Relaxed structures from a DFT study of interstitial O near the interface of amorphous HfO2 on amorphous In2O3

They can include metastable forms and reference structures, such as a clean host or a free molecule. Learned potentials proposed many of the starting structures, and made any amorphous part.

A periodic cell (Hf40In52O159, charge -2), relaxed in r2SCAN:
251
Lattice="11 0 0 0 11 0 0 0 26.2338" pbc="T T T"
O 7.55 3.779 0.07
O 10.849 9.444 0.102
Hf 5.735 5.272 0.26
Hf 7.652 8.066 0.253
O 5.798 9.365 0.348
O 9.479 7.113 0.401
O 1.091 0.756 0.499
O 3.948 6.268 0.522
In 9.598 0.095 0.587
O 7.584 0.931 0.685
In 1.882 5.587 0.734
O 10.573 4.488 0.79
O 2.547 3.548 0.884
In 0.656 2.709 1.247
O 2.844 9.685 1.212
In 4.238 8.138 1.318
In 5.642 0.286 1.359
O 3.716 1.265 1.596
O 6.547 6.99 1.596
O 8.616 9.377 1.68
O 9.835 1.799 1.853
In 10.773 8.303 1.94
In 7.825 2.775 1.977
O 5.485 4.525 2.105
O 1.667 7.361 2.107
In 2.113 0.144 2.509
O 6.029 1.937 2.653
In 4.133 3.024 2.708
O 1.195 4.878 2.828
In 10.109 5.18 2.887
O 8.102 4.632 3.113
O 0.245 10.107 3.147
O 1.304 1.966 3.232
O 5.609 10.158 3.289
In 6.26 5.992 3.432
O 4.352 7.417 3.392
In 7.484 9.219 3.367
O 10.041 7.181 3.594
In 2.356 6.462 3.842
In 10.255 1.414 3.91
O 8.228 1.949 4.033
O 3.48 4.492 4.21
O 7.223 7.548 4.447
O 10.361 3.547 4.463
O 2.748 10.552 4.509
In 6.339 0.956 4.565
In 1.49 3.653 4.616
O 4.339 2.001 4.66
In 4.316 9.034 4.819
O 7.923 10.444 4.962
In 0.898 9.621 5.123
In 8.233 3.732 5.198
O 2.34 8.042 5.325
O 6.319 5.076 5.357
In 9.045 7.369 5.509
O 1.309 5.585 5.645
O 10.723 0.455 5.689
In 4.768 3.73 5.824
O 9.054 5.417 6.048
In 3.24 0.886 6.122
O 6.706 2.489 6.151
O 5.178 10.732 6.169
O 1.821 2.526 6.35
O 10.421 8.784 6.392
O 4.745 7.916 6.604
In 9.05 10.427 6.665
In 2.704 6.679 7.02
In 10.787 4.945 7.075
In 6.147 6.336 7.114
O 7.72 7.912 7.148
O 4.271 5.2 7.321
In 0.386 1.542 7.539
O 4.236 2.325 7.478
O 9.838 3.041 7.487
O 1.947 10.842 7.537
In 6.084 1.372 7.775
In 5.848 9.323 7.828
O 7.494 10.781 8.085
O 1.642 4.971 8.185
O 10.231 6.506 8.415
O 10.225 10.986 8.383
In 3.04 3.579 8.611
O 7.365 5.154 8.62
O 1.821 7.657 8.608
In 0.415 9.148 8.598
O 4.804 10.926 8.944
In 8.356 7.155 9.083
O 6.055 7.647 9.091
In 8.783 3.47 9.306
O 1.602 2.089 9.375
In 2.748 0.247 9.53
O 6.709 2.387 9.522
O 9.619 8.837 9.745
In 0.819 6.011 9.786
O 10.515 4.33 10.029
In 8.737 10.788 10.01
In 6.108 4.475 10.167
O 4.131 4.071 10.272
O 1.45 9.903 10.4
O 9.389 1.783 10.615
In 5.7 0.817 10.748
O 6.75 9.993 10.851
In 0.436 2.834 11.102
In 5.742 7.98 11.141
O 7.975 7.283 11.211
O 3.631 7.403 11.234
O 3.722 0.957 11.279
O 7.881 4.26 11.319
O 1.734 4.747 11.542
O 0.511 7.132 11.5
O 5.774 5.878 11.732
In 9.748 8.259 11.854
In 2.064 8.574 11.885
In 3.711 5.394 11.998
O 9.079 10.271 12.104
In 8.367 2.591 12.42
O 6.752 1.255 12.453
O 1.15 1.688 12.774
In 7.679 5.861 12.789
In 3.218 2.086 12.926
O 10.293 3.663 12.868
In 0.287 5.504 13.001
In 7.178 10.302 13.149
O 4.455 3.668 13.165
O 5.894 8.664 13.173
O 0.356 9.058 13.308
O 9.531 6.786 13.452
O 3.213 8.908 13.624
In 10.313 10.788 13.713
O 9.317 1.557 14.006
O 7.256 3.511 14.21
O 4.002 6.08 14.189
O 1.557 4.101 14.308
O 3.747 0.876 14.522
Hf 0.24 2.654 14.564
O 6.593 6.097 14.581
Hf 4.704 8.028 14.744
O 8.951 9.392 14.695
In 2.264 10.341 14.746
Hf 5.427 4.298 14.839
O 0.844 6.526 14.791
O 6.966 0.292 15.105
O 0.627 0.601 15.19
Hf 10.415 7.922 15.245
Hf 7.983 2.144 15.592
O 9.708 3.507 15.602
Hf 2.467 5.549 15.571
O 6.487 8.471 15.804
O 1.083 8.967 15.87
O 3.628 3.892 15.993
O 3.891 9.723 16.106
Hf 4.919 0.624 16.202
O 5.906 2.532 16.228
O 9.205 6.343 16.157
O 3.419 7.224 16.382
Hf 8.039 9.987 16.547
O 9.227 0.667 16.587
O 0.944 2.572 16.635
Hf 7.216 6.741 16.562
O 5.825 5.236 16.721
O 9.637 8.758 17.07
Hf 9.465 4.611 17.257
O 8.1 3.086 17.441
O 1.798 5.148 17.425
Hf 2.381 8.621 17.387
O 6.28 10.711 17.442
Hf 0.128 0.933 17.479
O 3.51 1.163 17.501
Hf 2.631 3.202 17.725
Hf 6.321 3.883 18.07
O 7.883 5.46 18.204
O 0.814 7.538 18.172
O 1.173 10.344 18.163
O 7.057 7.96 18.25
O 4.449 3.356 18.713
O 10.654 4.498 18.802
O 8.489 10.223 18.854
O 1.508 1.79 18.997
O 10.056 1.637 19.084
Hf 10.275 8.762 19.079
O 3.33 9.139 19.145
Hf 6.489 9.839 19.269
Hf 2.935 0.273 19.438
Hf 1.14 5.923 19.409
O 5.863 5.219 19.501
O 4.974 0.115 19.726
O 2.115 4.063 19.66
O 3.112 6.421 19.7
O 9.18 7.312 19.88
Hf 7.154 6.704 20.029
Hf 0.223 3.011 20.195
O 5.787 8.326 20.301
O 7.184 2.138 20.389
Hf 4.085 4.604 20.366
Hf 8.852 0.669 20.518
O 10.423 10.138 20.564
O 0.504 7.671 20.683
Hf 3.906 7.884 20.752
O 3.457 1.715 20.916
O 7.134 10.551 21.118
O 0.156 5.002 21.209
O 8.231 5.233 21.221
O 2.087 10.579 21.158
Hf 5.446 1.325 21.355
O 9.56 2.509 21.438
O 5.157 6.362 21.524
O 5.24 3.486 21.606
Hf 9.806 6.596 21.863
O 1.042 2.545 22.036
O 7.745 7.591 21.987
Hf 7.492 3.515 22.055
O 2.975 4.844 22.068
Hf 0.79 9.292 22.052
O 2.718 8.176 22.296
O 9.059 0.269 22.524
O 4.472 0.096 22.703
Hf 2.532 1.051 22.684
O 9.938 8.531 22.746
Hf 7.956 9.563 22.972
O 6.458 1.947 23.053
Hf 1.244 4.489 23.085
O 0.631 6.488 23.237
O 0.701 0.275 23.25
Hf 10.29 1.766 23.319
Hf 6.341 6.763 23.293
O 6.456 4.742 23.387
O 5.956 8.769 23.429
Hf 4.39 4.365 23.525
O 3.089 2.729 23.734
O 8.533 3.111 23.768
O 9.264 6.13 23.917
O 4.463 6.382 23.988
O 1.087 8.913 24.088
Hf 2.56 7.207 24.17
O 0.019 3.465 24.334
O 7.02 10.788 24.297
Hf 4.984 10.239 24.492
O 2.426 5.13 24.59
O 2.972 0.309 24.719
Hf 10.411 7.729 24.79
O 8.564 8.81 24.823
Hf 7.332 1.693 24.909
O 9.386 1.169 25.062
O 3.513 8.801 25.103
In 9.303 4.512 25.287
O 6.798 6.621 25.326
O 4.866 3.827 25.452
O 5.324 1.074 25.569
Hf 1.799 10.011 25.721
In 3.494 2.165 25.795
O 1.177 7.133 25.757

A periodic cell (Hf40In52O159, charge -2), relaxed in r2SCAN:
251
Lattice="11 0 0 0 11 0 0 0 26.2338" pbc="T T T"
Hf 5.371 5.544 0.138
O 10.844 9.388 0.11
Hf 7.614 8.165 0.221
O 9.392 7.057 0.263
O 5.826 9.484 0.255
In 0.496 2.7 0.456
O 1.022 0.631 0.568
O 3.68 6.494 0.556
In 9.694 0.085 0.656
O 10.586 4.626 0.666
O 7.649 0.794 0.798
O 2.437 3.587 0.862
In 1.702 5.641 0.858
O 2.902 9.762 1.258
In 5.581 0.352 1.375
O 3.688 1.354 1.533
In 4.29 8.264 1.484
O 6.325 7.257 1.614
O 8.643 9.281 1.71
O 9.928 1.938 1.751
In 7.882 2.779 1.952
O 5.353 4.676 1.972
In 10.712 8.368 2.028
O 1.574 7.485 2.183
In 2.087 0.259 2.499
O 6.02 2.048 2.598
In 4.064 3.116 2.643
O 1.179 4.992 2.882
In 10.101 5.15 2.871
O 8.065 4.66 3.032
O 0.169 10.212 3.156
O 5.554 10.167 3.216
O 1.384 1.967 3.418
In 6.218 5.997 3.373
In 7.41 9.204 3.352
O 4.276 7.447 3.493
O 9.965 7.154 3.588
In 10.34 1.498 3.823
In 2.284 6.552 3.9
O 8.27 1.95 3.965
O 3.472 4.528 4.2
O 7.175 7.528 4.428
In 6.33 0.996 4.511
O 10.342 3.613 4.464
O 2.725 10.571 4.491
O 4.347 2.017 4.609
In 1.494 3.693 4.619
In 4.251 9.069 4.889
O 7.83 10.446 4.942
In 0.863 9.715 5.143
In 8.223 3.739 5.164
O 6.311 5.066 5.307
O 2.269 8.109 5.404
In 9.003 7.375 5.499
O 10.673 0.534 5.679
O 1.302 5.615 5.673
In 4.755 3.741 5.785
In 3.209 0.94 6.073
O 6.728 2.471 6.111
O 9.011 5.423 6.06
O 5.14 10.732 6.146
O 1.828 2.608 6.416
O 10.356 8.83 6.361
O 4.706 7.91 6.639
In 9.018 10.497 6.615
In 10.766 4.963 7.068
In 6.132 6.322 7.085
In 2.692 6.702 7.056
O 7.674 7.893 7.133
O 4.26 5.199 7.3
O 4.251 2.337 7.44
In 0.369 1.56 7.537
O 9.832 3.062 7.506
O 1.924 10.874 7.499
In 6.075 1.369 7.744
In 5.834 9.319 7.829
O 7.475 10.779 8.064
O 1.623 4.995 8.202
O 10.208 6.517 8.416
O 10.2 10.994 8.371
In 3.013 3.572 8.56
O 7.344 5.146 8.618
O 1.79 7.68 8.633
In 0.367 9.151 8.583
O 4.786 10.928 8.927
In 8.324 7.153 9.073
O 6.046 7.646 9.097
In 8.773 3.471 9.318
O 1.59 2.089 9.381
In 2.729 0.243 9.509
O 6.696 2.371 9.504
O 9.591 8.836 9.748
In 0.792 6.016 9.795
In 8.722 10.785 10.005
O 10.492 4.34 10.067
In 6.079 4.452 10.149
O 4.098 4.056 10.247
O 1.421 9.915 10.392
O 9.378 1.774 10.623
In 5.689 0.806 10.728
O 6.738 9.984 10.84
In 0.436 2.833 11.109
In 5.726 7.966 11.138
O 7.965 7.269 11.206
O 3.617 7.395 11.24
O 3.713 0.924 11.276
O 7.85 4.225 11.32
O 0.502 7.135 11.508
O 1.722 4.742 11.56
O 5.761 5.86 11.717
In 9.732 8.247 11.855
In 2.051 8.581 11.867
In 3.702 5.378 11.991
O 9.055 10.254 12.116
In 8.354 2.563 12.431
O 6.727 1.235 12.451
O 1.159 1.683 12.782
In 7.679 5.839 12.759
In 3.233 2.057 12.924
O 10.283 3.644 12.884
In 0.278 5.492 13.007
In 7.152 10.288 13.149
O 4.46 3.651 13.166
O 5.888 8.636 13.171
O 0.339 9.039 13.327
O 9.527 6.765 13.447
O 3.199 8.917 13.611
In 10.283 10.76 13.731
O 9.308 1.536 14.02
O 7.244 3.44 14.225
O 4.016 6.065 14.19
O 1.554 4.082 14.32
O 3.753 0.865 14.543
Hf 0.243 2.632 14.561
O 6.64 6.013 14.578
Hf 4.671 8.026 14.737
O 8.938 9.354 14.719
Hf 5.429 4.254 14.845
O 0.856 6.507 14.795
In 2.26 10.338 14.753
O 6.959 0.26 15.13
O 0.611 0.575 15.194
Hf 10.444 7.916 15.247
Hf 7.982 2.113 15.619
O 9.714 3.477 15.625
Hf 2.477 5.517 15.573
O 6.461 8.431 15.79
O 1.115 8.945 15.875
O 3.642 3.856 15.986
O 3.899 9.7 16.105
Hf 4.937 0.596 16.217
O 9.223 6.34 16.161
O 5.913 2.505 16.26
O 3.439 7.193 16.38
Hf 7.22 6.716 16.505
O 9.217 0.635 16.603
O 0.962 2.537 16.633
Hf 8.054 9.946 16.576
O 5.801 5.247 16.748
O 9.705 8.773 17.079
Hf 9.477 4.604 17.253
O 1.828 5.11 17.424
Hf 2.42 8.588 17.392
Hf 0.136 0.906 17.473
O 3.531 1.135 17.522
O 8.094 3.091 17.462
O 6.28 10.652 17.471
Hf 2.647 3.162 17.723
Hf 6.328 3.904 18.087
O 7.875 5.468 18.189
O 0.87 7.499 18.18
O 7.141 7.964 18.209
O 1.206 10.313 18.165
O 4.473 3.356 18.713
O 10.676 4.484 18.784
O 8.484 10.182 18.883
O 10.056 1.622 19.048
O 1.499 1.738 18.997
Hf 10.368 8.745 19.075
O 3.302 9.054 19.189
Hf 6.496 9.742 19.272
Hf 2.888 0.202 19.433
Hf 1.185 5.884 19.431
O 2.136 3.998 19.642
O 4.945 0.033 19.694
O 3.193 6.278 19.741
O 6.018 5.036 19.754
O 9.28 7.28 19.843
Hf 7.283 6.681 19.963
Hf 0.233 3.006 20.187
O 5.757 8.15 20.225
O 7.179 2.056 20.406
Hf 8.892 0.639 20.497
Hf 4.075 4.447 20.452
O 10.511 10.157 20.51
O 0.584 7.689 20.705
Hf 3.904 7.748 20.829
O 3.478 1.726 20.856
O 7.09 10.524 21.112
Hf 5.41 1.192 21.247
O 0.239 5.034 21.169
O 8.378 5.261 21.173
O 2.223 10.557 21.233
O 9.568 2.51 21.356
O 5.365 3.29 21.737
Hf 7.536 3.581 21.848
O 5.023 6.245 21.783
Hf 9.875 6.586 21.882
O 7.719 7.646 21.855
O 1.053 2.573 22.032
O 2.917 4.672 22.086
Hf 0.813 9.357 22.076
O 2.737 8.066 22.39
O 9.135 0.22 22.463
O 4.551 0.16 22.719
Hf 2.497 1.127 22.73
O 9.95 8.586 22.736
Hf 7.98 9.601 22.943
O 0.658 0.266 23.134
Hf 1.103 4.39 23.234
O 6.587 4.714 23.335
Hf 10.236 1.841 23.362
O 7.919 2.423 23.375
O 0.446 6.426 23.378
Hf 6.57 6.728 23.36
Hf 4.437 4.441 23.483
O 3.501 2.633 23.649
O 10.061 3.994 23.643
O 6.052 8.717 23.571
O 8.896 6.46 23.812
O 1.115 8.925 24.101
O 6.964 10.979 24.073
O 4.664 6.353 24.329
Hf 2.614 7.197 24.29
O 2.47 5.118 24.532
Hf 5.017 10.262 24.513
O 0.94 2.658 24.603
O 2.955 0.312 24.732
Hf 10.392 7.838 24.773
O 8.562 9.025 24.878
O 9.439 1.259 25.148
Hf 7.363 1.682 25.141
O 3.546 8.831 25.112
In 9.072 4.952 25.335
O 4.904 3.882 25.451
O 6.937 6.508 25.452
O 5.354 1.124 25.583
In 3.464 2.261 25.734
O 1.163 7.168 25.764
Hf 1.836 9.979 25.755
O 7.737 3.555 26.167

A periodic cell (Hf40In52O159, charge -2), relaxed in r2SCAN:
251
Lattice="11 0 0 0 11 0 0 0 26.2338" pbc="T T T"
Hf 5.366 5.446 0.085
O 10.904 9.412 0.092
Hf 7.72 8.179 0.337
O 5.879 9.445 0.266
O 9.527 7.104 0.39
In 9.763 0.134 0.624
O 1.05 0.723 0.551
O 3.762 6.505 0.58
O 7.684 0.804 0.772
O 10.675 4.555 0.81
O 2.614 3.702 0.9
In 1.756 5.702 0.932
In 0.757 2.74 1.208
O 2.885 9.719 1.213
In 5.62 0.336 1.36
O 3.696 1.353 1.523
In 4.377 8.291 1.469
O 9.903 1.896 1.836
O 8.71 9.366 1.764
O 6.49 7.469 1.867
In 7.89 2.769 1.972
O 5.434 4.692 1.966
In 10.715 8.386 2.023
O 1.552 7.455 2.226
In 2.154 0.184 2.508
O 6.037 2.028 2.604
In 4.139 3.111 2.639
O 1.185 4.952 2.922
In 10.104 5.198 2.982
O 8.093 4.643 3.07
O 1.352 2.02 3.22
O 0.23 10.22 3.179
O 5.552 10.172 3.233
In 7.373 9.102 3.349
In 6.286 5.98 3.406
O 4.271 7.45 3.486
O 9.942 7.207 3.627
In 10.296 1.418 3.873
In 2.327 6.534 3.929
O 8.249 1.937 4.011
O 3.497 4.501 4.199
In 6.339 0.951 4.521
O 10.37 3.545 4.475
O 2.732 10.573 4.503
O 4.351 1.99 4.618
In 1.516 3.668 4.639
O 7.137 7.507 4.574
In 4.274 9.052 4.898
O 7.866 10.399 4.916
In 8.246 3.694 5.228
In 0.882 9.688 5.17
O 6.338 5.019 5.33
O 2.29 8.101 5.42
In 9.008 7.389 5.554
O 10.684 0.498 5.694
O 1.326 5.597 5.678
In 4.77 3.711 5.797
O 9.072 5.413 6.014
In 3.239 0.902 6.108
O 6.721 2.434 6.14
O 5.15 10.703 6.16
O 1.818 2.539 6.372
O 10.38 8.822 6.402
In 9.002 10.467 6.627
O 4.707 7.895 6.657
In 10.778 4.949 7.091
In 6.143 6.32 7.071
In 2.713 6.691 7.075
O 7.689 7.898 7.189
O 4.273 5.18 7.3
In 0.361 1.542 7.543
O 4.239 2.32 7.456
O 9.804 3.042 7.464
O 1.92 10.847 7.502
In 6.066 1.35 7.772
In 5.829 9.296 7.87
O 7.465 10.763 8.072
O 1.636 4.977 8.197
O 10.214 6.522 8.412
O 10.187 10.983 8.371
In 3.022 3.562 8.584
O 7.35 5.13 8.597
O 1.795 7.664 8.643
In 0.354 9.124 8.588
O 4.77 10.913 8.935
In 8.325 7.13 9.1
O 6.024 7.607 9.113
In 8.755 3.447 9.297
O 1.583 2.078 9.365
In 2.714 0.226 9.517
O 6.678 2.363 9.522
In 0.799 6.006 9.796
O 9.582 8.826 9.753
O 10.498 4.312 9.99
In 8.707 10.774 10.005
In 6.078 4.467 10.142
O 4.101 4.062 10.251
O 1.404 9.901 10.393
O 9.364 1.769 10.607
In 5.673 0.788 10.752
O 6.729 9.975 10.823
In 0.415 2.833 11.094
O 7.951 7.262 11.214
O 3.605 7.394 11.238
In 5.72 7.961 11.152
O 3.693 0.93 11.274
O 7.857 4.233 11.291
O 1.703 4.743 11.533
O 0.483 7.132 11.5
O 5.753 5.852 11.725
In 9.717 8.251 11.858
In 2.034 8.572 11.874
In 3.686 5.382 11.983
O 9.042 10.261 12.106
In 8.332 2.567 12.409
O 6.72 1.221 12.466
O 1.133 1.689 12.765
O 10.26 3.655 12.849
In 7.674 5.821 12.769
In 3.206 2.059 12.927
In 0.259 5.498 12.999
O 4.432 3.654 13.145
O 5.864 8.664 13.168
In 7.162 10.283 13.189
O 0.314 9.044 13.318
O 9.509 6.77 13.44
O 3.183 8.914 13.61
In 10.267 10.775 13.718
O 9.283 1.552 14.001
O 7.234 3.505 14.186
O 3.996 6.074 14.171
O 1.517 4.099 14.297
O 3.725 0.876 14.544
Hf 0.212 2.639 14.546
O 6.608 6.08 14.56
Hf 4.662 8.034 14.738
O 8.903 9.39 14.705
In 2.248 10.342 14.749
Hf 5.396 4.296 14.811
O 0.838 6.54 14.763
O 6.929 0.296 15.149
O 0.594 0.58 15.173
Hf 10.42 7.942 15.231
Hf 7.95 2.154 15.598
O 9.682 3.499 15.595
Hf 2.441 5.542 15.553
O 6.443 8.484 15.792
O 1.097 8.96 15.87
O 3.609 3.884 15.953
O 9.212 6.365 16.133
O 3.881 9.714 16.102
Hf 4.925 0.614 16.222
O 5.881 2.557 16.207
O 3.407 7.207 16.368
Hf 7.215 6.771 16.493
O 9.196 0.682 16.576
O 0.928 2.536 16.6
Hf 8.018 10.001 16.608
O 5.763 5.32 16.692
O 9.662 8.787 17.055
Hf 9.454 4.624 17.224
O 8.044 3.131 17.444
O 1.737 5.111 17.369
Hf 2.406 8.61 17.396
Hf 0.12 0.894 17.455
O 3.527 1.144 17.534
O 6.232 10.683 17.502
Hf 2.61 3.161 17.681
Hf 6.272 3.996 18.027
O 7.865 5.508 18.146
O 0.841 7.518 18.156
O 7.078 7.976 18.227
O 1.147 10.289 18.173
O 4.443 3.411 18.634
O 10.606 4.479 18.783
O 8.448 10.213 18.809
O 10.033 1.594 19.031
O 1.484 1.732 18.954
Hf 10.365 8.774 19.041
O 3.321 9.089 19.181
Hf 6.427 9.737 19.319
Hf 1.119 5.883 19.374
Hf 2.921 0.224 19.476
O 2.078 4.003 19.567
O 5.927 5.219 19.624
O 3.091 6.316 19.655
O 9.285 7.303 19.818
O 4.968 0.051 19.851
Hf 7.308 6.689 19.954
Hf 0.212 2.971 20.144
O 5.768 8.095 20.335
Hf 4.018 4.495 20.361
Hf 8.87 0.582 20.469
O 10.47 10.116 20.527
O 7.159 1.844 20.58
O 0.559 7.667 20.712
O 3.444 1.745 20.846
Hf 3.875 7.72 20.819
O 8.451 5.197 21.067
O 7.281 10.247 21.083
O 0.265 4.994 21.178
O 2.065 10.674 21.211
O 9.529 2.514 21.334
Hf 5.284 1.297 21.496
O 5.486 3.443 21.455
Hf 7.592 3.543 21.77
O 4.607 6.083 21.769
Hf 9.909 6.597 21.845
O 0.931 2.446 21.983
O 2.937 4.178 22.015
O 7.79 7.482 21.954
Hf 0.828 9.373 22.095
O 2.7 8.145 22.353
O 9.154 0.21 22.456
O 4.431 10.823 22.605
Hf 2.53 1.248 22.795
O 9.966 8.549 22.772
Hf 7.992 9.552 22.909
Hf 1.205 4.372 23.136
O 6.625 4.793 23.181
O 0.702 0.228 23.338
Hf 10.238 1.729 23.289
O 4.377 2.265 23.296
Hf 4.532 4.418 23.325
O 0.463 6.39 23.336
O 8.018 2.582 23.435
Hf 6.796 6.715 23.637
O 6.13 8.669 23.589
O 6.938 0.037 23.912
O 8.997 6.285 23.935
O 10.438 3.722 23.997
O 1.147 8.862 24.124
Hf 2.678 7.232 24.238
O 1.909 2.649 24.264
O 2.678 5.194 24.262
O 4.857 6.339 24.367
Hf 5.035 10.252 24.435
O 3.069 0.321 24.733
Hf 10.446 7.772 24.797
O 8.537 8.894 24.872
O 9.43 1.169 25.084
Hf 7.389 1.659 25.104
O 3.576 8.836 25.096
O 4.91 3.832 25.341
In 9.264 4.763 25.434
O 5.405 1.072 25.607
In 3.513 2.256 25.65
O 7.045 6.436 25.694
O 1.218 7.042 25.709
Hf 1.86 10.045 25.689
O 7.762 3.523 26.19

A periodic cell (Hf40In52O159, charge +2), relaxed in HSE06:
251
Lattice="11 0 0 0 11 0 0 0 26.2338" pbc="T T T"
O 10.481 5.143 0.038
Hf 7.449 8.348 0.071
O 10.95 9.4 0.109
Hf 5.431 5.599 0.253
O 5.76 9.546 0.293
O 9.577 7.182 0.477
In 9.798 0.134 0.562
O 1.06 0.761 0.57
O 3.761 6.559 0.63
O 7.699 0.746 0.662
O 2.506 3.697 0.788
In 1.728 5.742 0.854
O 9.589 5.829 0.893
O 2.811 9.689 1.171
In 5.69 0.432 1.399
In 0.748 2.758 1.399
O 3.737 1.387 1.587
O 6.378 7.336 1.64
In 4.321 8.339 1.595
O 8.603 9.335 1.563
O 9.879 1.917 1.787
In 7.959 2.899 2.008
O 5.492 4.751 2.06
In 10.725 8.463 2.08
O 1.397 7.228 2.353
In 2.152 0.137 2.507
O 0.694 4.593 2.463
O 6.103 2.12 2.556
In 4.213 3.171 2.666
O 8.2 4.677 3.159
O 0.239 10.213 3.23
O 5.681 10.244 3.181
O 1.337 1.915 3.286
In 7.519 9.19 3.303
In 6.535 6.002 3.414
In 10.162 5.414 3.639
O 4.201 7.684 3.579
O 9.747 7.492 3.669
In 10.242 1.363 3.875
O 8.235 1.946 3.981
O 3.324 4.621 4.087
In 2.404 6.624 4.055
In 6.362 1.006 4.515
In 1.463 3.632 4.537
O 7.056 7.654 4.534
O 2.745 10.579 4.528
O 4.324 2.187 4.562
O 10.348 3.389 4.624
O 7.971 10.429 4.889
In 4.377 9.194 5.028
O 0.872 5.599 5.156
In 0.921 9.749 5.293
In 8.284 3.631 5.354
O 6.34 5.12 5.364
In 8.907 7.575 5.642
O 2.286 8.092 5.598
O 10.697 0.534 5.71
O 9.148 5.53 5.718
In 4.752 3.857 5.76
O 5.147 10.959 6.033
In 3.228 1.037 6.062
O 6.709 2.486 6.119
O 1.803 2.664 6.365
O 10.376 8.903 6.486
In 9.012 10.57 6.642
O 4.753 8.17 6.86
In 10.749 5.025 6.98
In 6.1 6.405 7.126
O 4.217 5.385 7.174
In 2.889 7.03 7.336
O 7.646 7.902 7.277
O 4.229 2.5 7.383
O 9.724 3.139 7.395
In 0.332 1.632 7.501
O 1.905 10.958 7.456
In 5.991 1.405 7.732
O 1.63 5.192 7.985
O 7.449 10.855 8.008
O 10.165 6.513 8.341
In 5.933 9.327 8.285
O 10.172 0.078 8.393
In 2.923 3.676 8.478
O 7.36 5.09 8.574
In 0.29 9.226 8.648
O 1.744 7.787 8.819
O 4.673 0.02 8.868
In 8.32 7.061 9.132
O 5.975 7.416 9.173
O 1.543 2.188 9.309
In 8.727 3.441 9.283
In 2.647 0.339 9.503
O 6.615 2.344 9.523
In 0.735 6.018 9.735
O 9.533 8.836 9.742
O 10.496 4.311 9.898
In 8.647 10.788 9.976
O 4.054 4.243 10.083
In 6.06 4.452 10.115
O 6.618 9.868 10.407
O 1.357 10.022 10.435
O 9.343 1.76 10.606
In 5.617 0.732 10.728
In 0.367 2.885 11.076
O 3.655 1.029 11.249
O 7.948 7.218 11.217
In 5.726 7.854 11.215
O 7.853 4.174 11.254
O 3.613 7.369 11.287
O 1.664 4.735 11.489
O 0.471 7.145 11.458
O 5.765 5.766 11.768
In 9.687 8.229 11.847
In 2.028 8.576 11.784
In 3.667 5.342 11.929
O 8.969 10.23 12.073
O 6.772 1.006 12.371
In 8.257 2.495 12.383
O 1.006 1.603 12.708
In 7.739 5.73 12.731
O 10.236 3.662 12.835
In 3.128 2.058 12.952
In 0.258 5.489 12.971
O 4.371 3.643 13.109
O 5.818 8.712 13.141
In 10.51 0.003 13.254
O 0.171 9.058 13.301
O 9.527 6.741 13.415
In 7.226 10.206 13.353
O 3.076 9.049 13.524
O 9.276 1.54 13.98
O 7.159 3.386 14.095
O 4.017 6.049 14.177
O 1.521 4.013 14.261
O 3.67 0.952 14.593
Hf 0.129 2.655 14.581
O 6.804 5.921 14.563
O 0.818 6.485 14.733
Hf 4.483 8.079 14.696
O 8.706 9.23 14.741
Hf 5.387 4.296 14.769
In 2.232 10.393 14.823
O 0.516 0.541 15.092
Hf 10.46 8.016 15.119
O 6.908 0.349 15.166
Hf 2.435 5.498 15.522
Hf 7.951 2.213 15.597
O 9.671 3.625 15.632
O 6.137 8.353 15.8
O 1.189 8.837 15.76
O 3.591 3.838 15.923
O 3.856 9.738 16.075
Hf 4.93 0.594 16.201
O 5.914 2.596 16.25
O 9.268 6.526 16.295
O 3.33 7.194 16.31
Hf 7.166 6.811 16.399
Hf 8.104 10.079 16.521
O 9.149 0.838 16.587
O 0.895 2.426 16.598
O 5.711 5.342 16.666
O 10.068 9.412 16.944
Hf 9.411 4.724 17.286
Hf 0.103 0.73 17.378
O 1.76 5.049 17.383
Hf 2.285 8.514 17.404
O 8.041 3.235 17.457
O 6.249 10.664 17.477
O 3.679 1.153 17.631
Hf 2.581 3.102 17.628
O 7.823 8.35 17.763
O 1.558 10.4 17.89
Hf 6.238 3.98 17.968
O 7.641 5.606 18.237
O 0.676 7.478 18.178
O 4.409 3.43 18.555
O 10.62 4.421 18.798
Hf 9.92 8.586 18.804
O 8.474 10.347 18.839
O 10.114 1.492 19.05
O 1.52 1.645 18.951
Hf 6.574 9.636 19.134
O 3.189 8.993 19.248
Hf 2.938 0.12 19.371
Hf 1.236 5.788 19.368
O 5.84 7.805 19.459
O 2.14 3.855 19.639
O 3.176 6.221 19.612
O 9.087 7.129 19.911
O 4.989 10.711 19.898
Hf 0.26 2.885 20.12
O 6.166 4.428 20.092
Hf 7.157 6.371 20.21
O 10.514 9.819 20.267
Hf 8.973 0.536 20.431
Hf 4.106 3.621 20.518
O 7.238 1.74 20.602
Hf 4.035 7.61 20.572
O 0.569 7.355 20.714
O 3.684 1.655 20.822
O 7.194 10.194 21.096
O 0.302 4.862 21.204
O 1.964 10.681 21.223
O 8.414 5.117 21.334
O 9.607 2.426 21.353
Hf 5.655 0.723 21.523
O 5.509 6.593 21.62
Hf 7.459 3.435 21.792
Hf 9.925 6.493 21.812
Hf 0.884 9.038 21.764
O 1.109 2.403 21.997
O 3.237 4.671 21.971
O 7.78 7.645 21.978
O 5.424 2.818 22.145
O 2.817 7.971 22.144
O 9.366 0.053 22.376
O 10.06 8.452 22.662
O 4.306 10.839 22.727
Hf 2.526 1.009 22.797
Hf 8.121 9.5 22.925
Hf 1.348 4.392 23.015
Hf 10.311 1.687 23.263
O 6.55 4.697 23.298
O 0.553 6.348 23.305
Hf 6.639 6.711 23.424
O 6.81 0.245 23.523
O 8.284 2.783 23.531
Hf 4.473 4.372 23.616
O 0.866 0.479 23.782
O 3.041 2.775 23.784
O 9.039 6.268 23.82
O 1.165 8.907 23.902
O 6.386 8.734 24.026
O 10.838 3.537 24.073
Hf 2.697 7.252 24.122
O 4.719 6.374 24.2
O 2.587 5.198 24.396
Hf 5.03 10.295 24.557
Hf 10.553 7.738 24.69
In 9.032 4.457 24.82
O 3.155 0.403 24.867
O 3.553 8.904 24.947
O 8.787 8.953 24.861
O 9.391 1.026 24.973
Hf 7.441 1.642 25.091
O 4.923 3.9 25.55
O 7 6.51 25.532
O 5.466 1.117 25.557
Hf 1.808 10.062 25.594
O 1.324 7.243 25.687
In 3.526 2.252 25.839
O 7.808 3.426 26.148
